compound, space group, theory, hyperbolic bandwidth [eV], mean interband ε″ (800–2500 nm)
CaYIn, P6₃/mmc, r²SCAN, 0.00, 28
Ca₂Au₃Zn₄Ga, P-4m2, r²SCAN, 0.00, 41